First-principles data

reaction BHF(g) + e⁻ → BH⁺(g) + F(g) + 2e⁻ / B2GP-PLYP-D3(BJ)//ωB97X-D3(BJ) (remark: not checked against measurements) / thermodynamic threshold (T = 0 K) 15.95 eV